According to ωB97M-V/SMD//B3LYP-D4, the first intermediate of Ge–Si bond scission in Ge(SiH3)(OH)2-SiH3 (SiGe cluster model) by aqueous OH⁻ (no further explicit waters, etchant at 1 mol/L, associative path; at this point: adduct) has a WBI of the Ge–Si bond to the leaving group of 0.92, an IAO partial charge of the central Ge of 0.90 e and an IAO partial charge of the leaving silicon atom of 0.36 e.
At the ωB97M-V/SMD//B3LYP-D4 level, the first transition state in the aqueous oxidation of the Ge-Si bond of Ge(SiH3)2(OH)-SiH3 (a cluster model of SiGe) by H2O2 with NH3 (3 further explicit waters, etchant at 1 mol/L, its parts already together, multistep oxidation; at this point: Si-O forms and H transfer) shows a WBI of the Ge–Si bond to the leaving group of 0.95, an IAO partial charge of the central Ge of 0.31 e and an IAO partial charge of the leaving silicon atom of 0.47 e.
At the ωB97M-V/SMD//B3LYP-D4 level, the second transition state in the aqueous oxidation of the Ge-Si bond of GeH(SiH3)(OH)-SiH3 (a cluster model of SiGe) by ClO⁻ (3 further explicit waters, etchant at 1 mol/L, multistep oxidation; at this point: Ge-O forms, Ge-Si breaks and O-Cl breaks) shows a WBI of the Ge–Si bond to the leaving group of 0.77, an IAO partial charge of the central Ge of 0.40 e, an IAO partial charge of the leaving silicon atom of 0.63 e and a Wiberg index for the partially formed Ge-O bond of 0.10.